rigid-ion Morse (force field) run on MgCoO2 [R-3m, no. 166] finished: elastic modulus C44 = 92.55 GPa, Poisson's ratio (Hill) = 0.252, polycrystalline longitudinal sound velocity = 7.652 km s⁻¹, isotropic aggregate VS = 4.408 km s⁻¹, Debye characteristic temperature from elastic data = 687.1 K
DFT-PBE run on ScLiSn [F-43m] finished: elastic modulus C44 = 38.81 GPa, Poisson's ratio (Hill) = 0.245, polycrystalline longitudinal sound velocity = 4.622 km s⁻¹, isotropic aggregate VS = 2.684 km s⁻¹, Debye characteristic temperature from elastic data = 320.8 K
rigid-ion Morse (force field) run on MnZnO2 [P3m1, no. 156] (remark: not the ground state) finished: elastic modulus C44 = 29.73 GPa, Poisson's ratio (Hill) = 0.390, polycrystalline longitudinal sound velocity = 5.452 km s⁻¹, isotropic aggregate VS = 2.313 km s⁻¹, Debye characteristic temperature from elastic data = 333.7 K
PET-OMat-S (machine-learned potential) run on Li2Be2CTe [P4mm, no. 99] (remark: doubtful: it relaxed to a cell whose proportions differ from the given one's by over 8%) finished: elastic modulus C44 = 11.93 GPa
EAM (force field) run on FeCo2Pt2 [I4/mmm, no. 139] (remark: doubtful: it relaxed to a cell whose proportions differ from the given one's by over 8%) finished: elastic modulus C44 = 103.9 GPa, Poisson's ratio (Hill) = 0.376, polycrystalline longitudinal sound velocity = 4.529 km s⁻¹, isotropic aggregate VS = 2.019 km s⁻¹, Debye characteristic temperature from elastic data = 294.2 K
MACE-MPA-0 (machine-learned potential) run on Au2GaSn2Sb [P-4m2] finished: elastic modulus C44 = 0.65 GPa
PET-OMat-S (machine-learned potential) run on Sc2InAlN4 [P3m1] finished: elastic modulus C44 = 58.00 GPa
MACE-MPA-0 (machine-learned potential) run on Rh2Pt [R32] finished: elastic modulus C44 = 56.28 GPa, Poisson's ratio (Hill) = 0.339, polycrystalline longitudinal sound velocity = 4.760 km s⁻¹, isotropic aggregate VS = 2.349 km s⁻¹, Debye characteristic temperature from elastic data = 320.9 K
PET-OMat-S (machine-learned potential) run on RuCo8Ni [P3m1, no. 156] finished: elastic modulus C44 = 84.12 GPa
MACE-MPA-0+D3(BJ) (machine-learned potential) run on PbBi2ZrO6 [R3, no. 146] finished: elastic modulus C44 = 25.48 GPa, Poisson's ratio (Hill) = 0.390, polycrystalline longitudinal sound velocity = 3.433 km s⁻¹, isotropic aggregate VS = 1.460 km s⁻¹, Debye characteristic temperature from elastic data = 195.0 K
DFT-PBE run on ordered Ga0.5In0.5Sb [P3m1, no. 156] finished: elastic modulus C44 = 18.56 GPa
PET-OMat-S (machine-learned potential) run on MoWN2 [P4/mmm] finished: elastic modulus C44 = 57.19 GPa, Poisson's ratio (Hill) = 0.393, polycrystalline longitudinal sound velocity = 6.239 km s⁻¹, isotropic aggregate VS = 2.621 km s⁻¹, Debye characteristic temperature from elastic data = 405.1 K
PET-OMat-S (machine-learned potential) run on NiZnGe2 [P-3m1, no. 164] finished: elastic modulus C44 = 33.77 GPa, Poisson's ratio (Hill) = 0.339, polycrystalline longitudinal sound velocity = 4.338 km s⁻¹, isotropic aggregate VS = 2.140 km s⁻¹, Debye characteristic temperature from elastic data = 282.3 K
DFT-PBE run on ZrSSe [R3m, no. 160] (remark: doubtful: differences from other cells or methods may come from unequal k-meshes, smearings or other settings) finished: elastic modulus C44 = 21.27 GPa
PET-OMAD-S (machine-learned potential) run on K4ZnSbAs [R3m, no. 160] finished: elastic modulus C44 = 1.92 GPa
rigid-ion Morse (force field) run on MgNi2O3 [P-3m1] finished: elastic modulus C44 = 109.0 GPa, Poisson's ratio (Hill) = 0.250, polycrystalline longitudinal sound velocity = 7.669 km s⁻¹, isotropic aggregate VS = 4.427 km s⁻¹, Debye characteristic temperature from elastic data = 695.7 K